DFT results

* C4H14Li2O12P4 (C2/c): r2SCAN+rVV10 shifted to the HSE06 gap refractive index at long wavelengths 1.57, electronic permittivity 2.46, refractive index at 589 nm 1.58, birefringence at long wavelengths 0.046, birefringence at 589 nm 0.048, Abbe number 77
* Sc2WO6 (P321): r2SCAN shifted to the HSE06 gap refractive index at long wavelengths 2.17, electronic permittivity 4.72, refractive index at 589 nm 2.24, birefringence at long wavelengths 0.040, birefringence at 589 nm 0.039, Abbe number 25
* stillwellite-type LaSiBO$_{5}$ (No. 152): r2SCAN shifted to the HSE06 gap refractive index at long wavelengths 1.73, electronic permittivity 2.99, refractive index at 589 nm 1.74, birefringence at long wavelengths 0.006, birefringence at 589 nm 0.006, Abbe number 76
* In5Br4Cl (R-3m): r2SCAN+rVV10 shifted to the HSE06 gap refractive index at long wavelengths 2.47, electronic permittivity 6.09, refractive index at 589 nm 2.75, birefringence at long wavelengths 0.009, birefringence at 589 nm 0.025, onset of direct absorption at 1 per μm 1.64 eV
* C$_{8}$H$_{7}$BF$_{4}$O$_{2}$Si (No. 2): r2SCAN+rVV10 shifted to the HSE06 gap refractive index at long wavelengths 1.64, electronic permittivity 2.68, refractive index at 589 nm 1.67, birefringence at long wavelengths 0.261, birefringence at 589 nm 0.294, Abbe number 27
* ytterbium(III) bromide (YbBr$_{3}$) (No. 148): r2SCAN+rVV10 shifted to the HSE06 gap refractive index at long wavelengths 1.98, electronic permittivity 3.94, refractive index at 589 nm 2.21, birefringence at long wavelengths 0.006, birefringence at 589 nm 0.008, onset of direct absorption at 1 per μm 2.53 eV
* Ca4Mn3AlO10 (Pm): r2SCAN+U shifted to the HSE06 gap refractive index at long wavelengths 2.09, electronic permittivity 4.36, refractive index at 589 nm 2.27, birefringence at long wavelengths 0.064, birefringence at 589 nm 0.138, onset of direct absorption at 1 per μm 2.31 eV
* Mg$_{2}$ZnSb$_{2}$ (No. 156): r2SCAN shifted to the HSE06 gap refractive index at long wavelengths 3.75, electronic permittivity 14.1, refractive index at 589 nm 4.74, birefringence at long wavelengths 0.166, birefringence at 589 nm 0.421, onset of direct absorption at 1 per μm 1.39 eV
* Ag$_{2}$NpO$_{4}$ (No. 12): r2SCAN shifted to the HSE06 gap refractive index at long wavelengths 2.41, electronic permittivity 5.81, refractive index at 589 nm 2.63, birefringence at long wavelengths 0.229, birefringence at 589 nm 0.337, onset of direct absorption at 1 per μm 2.59 eV
* CsLiHgS$_{2}$ (No. 67): r2SCAN+rVV10 shifted to the HSE06 gap refractive index at long wavelengths 2.13, electronic permittivity 4.56, refractive index at 589 nm 2.23, birefringence at long wavelengths 0.181, birefringence at 589 nm 0.207, Abbe number 16
* Pb(HF)$_{2}$(AsF$_{6}$)$_{2}$ (No. 2): r2SCAN+rVV10 shifted to the HSE06 gap refractive index at long wavelengths 1.46, electronic permittivity 2.13, refractive index at 589 nm 1.47, birefringence at long wavelengths 0.028, birefringence at 589 nm 0.029, Abbe number 69
* CsHoSiS$_{4}$ (No. 19): r2SCAN+rVV10 shifted to the HSE06 gap refractive index at long wavelengths 2.14, electronic permittivity 4.58, refractive index at 589 nm 2.21, birefringence at long wavelengths 0.063, birefringence at 589 nm 0.076, Abbe number 22